{"formula": "Au1 Cu2 P1 Se4", "sg": "I-42m", "xc": "r2SCANh", "atomic volume [Å^3/atom]": 21.5}
{"formula": "As2 Ga4 P1 Sb1", "sg": "R3m", "xc": "GGA-PBEsol", "min. optical phonon freq. at Γ (imag. as negative) [cm^-1]": 40.63}
{"formula": "Ag1 Al1 Sc1 Zn1", "sg": "F-43m", "xc": "LDA", "density of states N(E) averaged over approximately EF ± 0.2 eV [states/eV per atom]": 0.293, "mean magnitude of the group velocity on the Fermi surface [10⁵ m/s]": 8.046}
{"formula": "Cs1 H1 Se3", "sg": "P21", "xc": "PBE0", "calculated VBM–CBM gap [eV]": 2.81}
{"formula": "beta-cristobalite-type GeO2", "sg": "I-42d", "case": "+2.4% uniaxial strain along [001], other dimensions held", "xc": "HSE", "calculated smallest direct gap [eV]": 5.919, "energy relative to the unstrained structure [meV/atom]": 1.364, "uniaxial stress σ (positive in tension) [GPa]": 1.455, "measured": "unstrained GeO2 (rutile, P42/mnm): band gap = 4.68 eV"}
{"formula": "AlB4N4P", "sg": "R3m", "case": "+1.2% shear strain between [11-20] and [1-100]", "xc": "PET-OMat-S (machine-learned potential)", "remark": "without LO-TO splitting", "ω_max(Γ) [cm^-1]": 1143}
{"formula": "Al5 Cu1 Pt4", "sg": "P4/m", "xc": "LDA+SOC", "density of states N(E) averaged over approximately EF ± 0.2 eV [states/eV per atom]": 0.329}
{"formula": "Cd1 Pb1 S1 Se1", "sg": "C2/m", "xc": "r²SCAN", "calculated smallest direct gap [eV]": 1.346}
{"formula": "B2CO", "sg": "I-42d", "xc": "DD-r2SCANH", "calculated smallest direct gap [eV]": 5.737}
{"formula": "Ge1 In2 S2 Te2", "sg": "R3m", "xc": "HSE", "remark": "doubtful: it includes the strain energy of another functional's geometry", "formation enthalpy [eV per atom]": -0.32}
{"formula": "Sc2 Te3", "sg": "C2/c", "case": "at a pressure of 2 GPa", "xc": "GGA-PBEsol", "min. optical phonon freq. at Γ (imag. as negative) [cm^-1]": 42.85}
{"formula": "Bi1 P1 Sc2", "sg": "P63/mmc", "case": "at a pressure of 1.5 GPa", "xc": "GGA-PBEsol", "atomic volume [Å^3/atom]": 21.3}
{"formula": "Hg4 S3 Se3 Zn2", "sg": "P3m1", "case": "(0001) in-plane biaxial strain of -2.25%, no out-of-plane cell relaxation", "xc": "GGA-PBEsol", "min. optical phonon freq. at Γ (imag. as negative) [cm^-1]": 12.28}
{"formula": "Au1 Li1 Sr1 Zr1", "sg": "F-43m", "xc": "GGA-PBEsol", "formation enthalpy [eV per atom]": 0.04}
{"formula": "Cd2 Hg4 S1 Te5", "sg": "P3m1", "case": "under uniaxial strain of +1% in the [1-100] direction", "xc": "r²SCAN", "unit cell dimension a [Å]": 4.602, "c-axis lattice parameter [Å]": 22.32, "density [g/cm³]": 6.940, "mean NN distance [Å]": 2.768, "distance from sulfur to the closest atom in its first coordination shell [Å]": 2.538, "longest S–X distance (X = first-shell neighbor) [Å]": 2.743}
{"formula": "CoNiIn2", "sg": "P4/mmm", "xc": "LDA", "calculated VBM–CBM gap [eV]": 0.00}